{"formula": "kesterite Cu2ZnSnS4", "case": "Sb(Sn) defect, on 1 of 4 sublattice sites", "xc": "PBEsol", "ΔE_sub [eV]": 1.2}
{"formula": "rutile MoO2", "sg": "P42/mnm", "case": "(100) surface, 4.7 Å film", "xc": "PBE", "calculated band gap [eV]": 0.0}
{"formula": "B2 W0.5Mo0.5", "xc": "rev-vdW-DF2", "average DOS within approximately ±0.2 eV of the Fermi level [states/eV per atom]": 0.522, "mean magnitude of the group velocity on the Fermi surface [10⁵ m/s]": 6.401}
{"formula": "ordered Ge0.5SiSn0.5C", "sg": "I-4m2", "case": "(100) surface, film thickness 5.2 Å", "xc": "WC", "remark": "doubtful: the cells may differ in a second way, such as a distortion that only some of them made, so their differences needn't come from the stated change", "average DOS within approximately ±0.2 eV of the Fermi level [states/eV per atom]": 0.449}
{"formula": "In2Ga9GeAs12", "sg": "P3m1", "case": "long dopant–dopant distance", "xc": "r2SCAN", "pair binding energy (negative = bound) [eV]": -0.005}
{"formula": "MgZn2O3", "sg": "I-4m2", "case": "Y(Mg) defect, doped at 1 in 5, biaxially strained by -2.4% in the (001) plane", "xc": "PBEsol", "cell parameter a [angstrom]": 3.160, "c lattice constant [angstrom]": 14.37, "mean distance between the dopant and its 4 nearest neighbours [angstrom]": 2.124, "atomic volume change ΔΩ/Ω_0 [%]": 2.648}
{"formula": "Sb4Se3Te3", "sg": "P1", "case": "neutral Se-on-Te antisite (site 3 of 3), 30-atom cell", "xc": "PBE+D3(BJ)", "calculated energy of the lowest unoccupied state relative to the highest occupied state [eV]": 0.179}
{"formula": "TiRuTe", "sg": "F-43m", "case": "(110) surface, film thickness 6.4 Å", "xc": "PBEsol", "surface energy [J m-2]": 1.5}
{"formula": "wurtzite CdTe", "sg": "P63mc", "case": "(10-10) surface, film thickness 4.0 Å", "experiment": "CdTe (F-43m): ionisation energy 5.8 eV", "xc": "PBEsol", "IP [eV]": 5.3}
{"formula": "PtCu2", "sg": "P-3m1", "case": "(11-20) surface, film thickness 6.7 Å", "xc": "PBEsol", "average DOS within approximately ±0.2 eV of the Fermi level [states/eV per atom]": 0.613}
{"formula": "Mg2SnSiO6", "sg": "R3", "xc": "PBEsol", "remark": "doubtful", "m_h* (harmonic average over directions) [m₀]": 2.087}
{"formula": "Sc2AlIn3N6", "sg": "C2/m", "xc": "SevenNet-l3i5 (machine-learned potential)", "volume per atom [Å^3/atom]": 12}